Formula	Symmetry	Theory	Result
La3 S8 Tl4 Y1	R-3m, rhombohedral	r²SCAN+rVV10	m<sub>n</sub>* parallel to the (001) plane 1.1 m₀; electron effective mass along c 3.1 m₀
BaMgSe2	Cmcm	r²SCAN+rVV10	m<sub>e</sub>* along a 0.33 m₀; electron effective mass along b 0.48 m₀; electron effective mass along c 0.72 m₀
ruthenium(IV) sulfide (RuS<sub>2</sub>)	Pnnm, orthorhombic	r²SCAN	electron effective mass along c 0.38 m₀; m<sub>e</sub>* along a 0.39 m₀; electron effective mass along b 1.4 m₀
Al3 Cs2 F12 Tl1	R-3m, rhombohedral	r²SCAN	m<sub>n</sub>* parallel to the (001) plane 1.7 m₀; electron effective mass along c 2.6 m₀
GdCrPoO6	P-31c	r²SCAN	m<sub>n</sub>* parallel to the (001) plane 6.8 m₀; electron effective mass along c 4.8 m₀
Bi1 Lu1 O8 V2	I-4m2, tetragonal	r²SCAN	m<sub>n</sub>* parallel to the (001) plane 1.9 m₀; electron effective mass along c 1.4 m₀
La1 Nb1 O6 Ti1	Pna2<sub>1</sub>, orthorhombic	r²SCAN	electron effective mass along c 1.4 m₀; m<sub>e</sub>* along a 3.1 m₀; electron effective mass along b 19 m₀
F7 Na1 Yb2	Cmm2, orthorhombic	r²SCAN	electron effective mass along c 13 m₀